First-principles data

Formula & Space group & Case & Method & Remark & Result & measured \\
\hline
Y2ScTe2 & P4/mbm & - & r2SCAN+SOC & - & density of states N(E) averaged over approximately E$_{F}$ ± 0.4 eV 0.878 states/eV per atom & - \\
NaKPH (11$\bar{2}$0) & P3m1, #156 & 7.4 Å slab & HISS & - & valence band maximum below the vacuum level 3.2 eV & - \\
paramontroseite vanadium dioxide & - & - & DFT-HSE06 & - & density of states N(E) averaged over approximately E$_{F}$ ± 0.4 eV 0.003 states/eV per atom; maximum local spin moment 0.880 μ_B & - \\
Bi$_{4}$Pt$_{3}$Te$_{2}$ (10$\bar{1}$0) & P31m, #157 & 12.2 Å slab & HISS & doubtful: it includes the strain energy of another functional's geometry & surface energy per unit area 0.6 J m-2 & - \\
AlAuNiZr & P$\bar{3}$m1, #164 & - & EAM (force field) & - & lowest q = 0 optical phonon frequency ν$_{opt}$ (minus sign if imaginary) 65.35 cm-1 & - \\
Cu$_{10}$ZrSc & Pmmm, #47 & neutral copper vacancy (V$_{\mathrm{Cu}}$) (site 1 of 5), simulation box of 24 atoms & DFT-HSE06 & - & density of states N(E) averaged over approximately E$_{F}$ ± 0.4 eV 0.465 states/eV per atom & - \\
NbMoRuC & P-6m2 & Zr substituting for Nb, 1 in 8 & DFT-r2SCAN & - & substitutional energy -0.3 eV & - \\
L12 GaFe$_{3}$ & - & - & HLE17 & - & density of states N(E) averaged over approximately E$_{F}$ ± 0.4 eV 0.584 states/eV per atom; spin polarization P close to the Fermi level -49.98 %; maximum local spin moment 2.577 μ_B & GaFe3 (Fm-3m): ordered moment = 2.18 μB (for Fe, 298 K, site D) \\
Rh$_{5}$Si$_{3}$ & Pbam, #55 & - & OFR2 & doubtful: it includes the strain energy of another functional's geometry & ΔE$_{f}$ -0.7 eV atom⁻¹ & - \\
ZrFeF$_{6}$ & Fm$\bar{3}$m, #225 & neutral iron vacancy (V$_{\mathrm{Fe}}$), simulation box of 32 atoms & r2SCAN-L & - & density of states N(E) averaged over approximately E$_{F}$ ± 0.4 eV 0.293 states/eV per atom; spin polarization P close to the Fermi level -100 %; total magnetic moment per cell 14 μ_B; maximum local spin moment 4.055 μ_B & - \\
Zn$_{4}$Pd$_{4}$La$_{3}$ & C2/m, #12 & substitutional platinum impurity at the palladium site (Pt$_{\mathrm{Pd}}$) (next to 3 La and 6 Zn), 1 of 12 replaced & SevenNet-l3i5 (machine-learned potential) & - & substitutional energy -0.5 eV & - \\
Co$_{3}$IrRu$_{3}$Ta & P$\bar{4}$m2, #115 & neutral tantalum-on-cobalt antisite (Ta$_{\mathrm{Co}}$) (next to 2 Co, 2 Ir, 6 Ru and 2 Ta), 32 atoms per supercell, pure elements as reference & DFT (LDA) & doubtful: it includes the strain energy of another functional's geometry & formation enthalpy -0.6 eV & - \\